Task: estimate the EAM (force field) result for CoCuNi2Pt4 [P4mm, no. 99] (remark: without LO-TO splitting).
Answer: maximum zone-center phonon frequency (no LO-TO splitting) 245 cm⁻¹

Task: estimate the PBEsol result for Co2GaHf2Pt2Zn [P-4m2, no. 115] (at a pressure of 3 GPa).
Answer: volume change -1.485 %

Q: What does r2SCAN give for Ir5W [Amm2, no. 38] (-2.4% (100) biaxial strain)?
A: The largest W–ligand distance in the first coordination shell is 2.730 Å and the ε_⊥ (normal to the (100) plane) is 1.675 %.

Measurements on Cs2O (phase not stated) find a band gap of 2.0 eV (film, n-doped surface layer).
Q: What does HSE06 give for Cs2O [R-3m]?
A: The calculated E_g is 1.49 eV.